* H-terminated Si(001)-(2×1) with rebonded SB steps, reaction Ge2H6(g) + H* → GeH3* + GeH4(g) (exchange with a surface group; the molecule's Ge atom gives one of its own H atoms to the leaving group, and takes the surface's) at a surface Si atom that is rebonded to a step, lateral cell area of 4.73 nm²: transition-state theory on ωB97M-V//r2SCAN+rVV10 (remark: not checked against measurements) log10 of the rate of crossing the barrier in s⁻¹ (from the gas at 1 Torr, per free site, 400 °C) -6.0, log10 of the rate of crossing the barrier in s⁻¹ (from the gas at 1 Torr, per free site, 600 °C) -3.7, log10 of the rate of crossing the barrier in s⁻¹ (from the gas at 1 Torr, per free site, 800 °C) -2.3, log10 of the rate of crossing the barrier in s⁻¹ (from the gas at 1 Torr, per free site, 1000 °C) -1.3, log10 of the rate constant of crossing the barrier in s⁻¹ (from the adsorbed state, 400 °C) 1.1, log10 of the rate constant of crossing the barrier in s⁻¹ (from the adsorbed state, 600 °C) 3.9
* hydrogen-terminated germanium (110) with one Ge-H bond per top-layer atom, etch step (*Ge)(*GeH)2Ge• + NF3(g) → (*Ge)(*GeH)2GeF + NF2(g) (the dangling bond taking F from NF3), 1.36 nm² slab model: transition-state theory on HSE06-D3(BJ)//r2SCAN+rVV10 (remark: this method missed its lab check on barriers; semilocal DFT tends to lower or remove radicals' barriers) log10 of the rate of crossing the barrier in s⁻¹ (from the gas at 1 Torr, per free site, 25 °C) -0.4, log10 of the rate of crossing the barrier in s⁻¹ (from the gas at 1 Torr, per free site, 250 °C) 1.1, log10 of the rate of crossing the barrier in s⁻¹ (from the gas at 1 Torr, per free site, 600 °C) 2.1, log10 of the rate constant of crossing the barrier in s⁻¹ (from the adsorbed state, 25 °C) 8.3